Computed values

rev-vdW-DF2 run on hydroxylated α-quartz SiO2(0001) (9.7 geminal silanols/nm²), ordered monolayer of the aminosilane C16H37NSi (O-H* + R-SiMe2(NMe2) → O-SiMe2R* + HNMe2, R = dodecyl), packing density 2.44 molecules/nm², 2 per supercell (remark: this kind of calculation missed its lab check; such tilts were far too large) finished: avg. tail tilt vs. surface normal = 61.5 deg
rev-vdW-DF2 run on clean TiN(100) surface, ordered monolayer of the phosphonic acid C10H6F17O3P (R-PO(OH)2 → RPO3* + H2, R = 1H,1H,2H,2H-perfluorodecyl), packing density 3.2 molecules/nm², 2 per supercell (remark: this kind of calculation missed its lab check; such tilts were far too large) finished: avg. tail tilt vs. surface normal = 33 deg
rev-vdW-DF2 run on clean monoclinic HfO2(001), ordered monolayer of the phosphonic acid C18H39O3P (R-PO(OH)2 → RPO3H* + H*, R = octadecyl, H* on a surface anion), packing density 2.53 molecules/nm², 2 per supercell (remark: this kind of calculation missed its lab check; such tilts were far too large; protons moved, so the layer isn't quite the equation's product; includes a rearrangement of the surface) finished: avg. tail tilt vs. surface normal = 64.5 deg
rev-vdW-DF2 run on bare (101) surface of anatase TiO2, ordered monolayer of the carboxylic acid C19H38O2 (R-COOH → RCOO* + H*, R = octadecyl, H* on a surface anion), packing density 3.45 molecules/nm², 2 per supercell (remark: this kind of calculation missed its lab check; such tilts were far too large) finished: avg. tail tilt vs. surface normal = 53 deg
rev-vdW-DF2 run on bare Cu(111), ordered monolayer of the thiol C7H8S (R-SH → RS* + ½ H2, R = benzyl), 4.55 molecules per nm², 2 per cell (remark: this kind of calculation missed its lab check; without the metal adatoms that real thiolates bind; such tilts were far too large) finished: avg. tail tilt vs. surface normal = 16 deg
rev-vdW-DF2 run on hydroxylated α-Al2O3(0001) (15.3 bridging OH/nm²), ordered monolayer of the silanetriol C12H28O3Si (O-H* + R-Si(OH)3 → O-Si(OH)2R* + H2O, R = dodecyl), packing density 3.41 molecules/nm², 2 per supercell (remark: this kind of calculation missed its lab check; such tilts were far too large; the silanes aren't cross-linked) finished: avg. tail tilt vs. surface normal = 51.5 deg
rev-vdW-DF2 run on Si(111), with one H on each top Si atom, ordered monolayer of the alkyne C8H6 (Si-H* + R-C≡CH → Si-CH=CHR*, R = phenyl), 3.91 molecules per nm², 2 per cell (remark: this kind of calculation missed its lab check; such tilts were far too large) finished: avg. tail tilt vs. surface normal = 6 deg
rev-vdW-DF2 run on clean Au(111), ordered monolayer of the thiol C12H10S (R-SH → RS* + ½ H2, R = biphenyl-4-yl), packing density 3.92 molecules/nm², 2 per supercell (remark: this kind of calculation missed its lab check; without the metal adatoms that real thiolates bind; such tilts were far too large; without the herringbone reconstruction) finished: avg. tail tilt vs. surface normal = 38.5 deg